Simulation summary

In8Te3Se4S in P3m1, P_Se (site 3 of 4), 1-in-12 replacement
functional: DFT-LDA
remark: doubtful: the moment doesn't fit the electron count, so bands are partly filled on this k-mesh
total spin moment m_s of the cell: 0.546 μ_B
maximum atom-resolved spin moment: 0.136 μ_B

(010)-oriented MgVO3 surface in Cmcm, 10.1 Å thick
functional: DFT-LDA
E_vac − E_VBM: 4.51 eV

Co3Ag2 in P3m1
functional: DFT (r2SCAN)
mean density of states in a window of roughly ±0.4 eV centred on E_F: 0.701 states/eV per atom
spin polarisation in the vicinity of the Fermi level: -62.63 %
maximum atom-resolved spin moment: 2.063 μ_B

(010)-oriented Ag2ClBr surface in Fmm2, 17.7 Å thick
functional: WC
computed electronic band gap: 1.53 eV

(001)-oriented TiCo surface in Cmcm, 6.0 Å thick
functional: hybrid DFT (HSE06)
mean density of states in a window of roughly ±0.2 eV centred on E_F: 0.462 states/eV per atom

Ti4Al5 in I4/mmm, (110) surface, 12.2 Å film
functional: HISS
remark: doubtful: it includes the strain energy of another functional's geometry
surface formation energy: 2.03 J/m^2

Ba2AgIn7 in C222, Sn_In (site 1 of 5), 1-in-21 replacement
functional: DFT (PBEsol)
substitution energy E_sub: -0.01 eV

Co2Pt3Ni in P-3m1
functional: r2SCAN+rVV10
total magnetic moment per atom: 0.95 Bohr magnetons per atom

(11-20)-oriented BaGaGeH surface in P3m1, 6.5 Å thick
functional: DFT (r2SCAN)
surface formation energy: 0.75 J/m^2

CsCl-type RuAl, Gd_Ru, Gd doping level: 25%
functional: DFT (PBEsol)
mean density of states in a window of roughly ±0.4 eV centred on E_F: 0.537 states/eV per atom
spin polarisation in the vicinity of the Fermi level: 0.22 %
total spin moment m_s of the cell: 7.425 μ_B
maximum atom-resolved spin moment: 6.974 μ_B

(110)-oriented MnRuNiGa surface in F-43m, 4.1 Å thick
functional: DFT (PBEsol)
mean density of states in a window of roughly ±0.2 eV centred on E_F: 0.960 states/eV per atom
maximum atom-resolved spin moment: 3.142 μ_B

(100)-oriented Zr5Ru surface in C2/m, 10.2 Å thick
functional: DFT (PBEsol)
surface formation energy: 1.71 J/m^2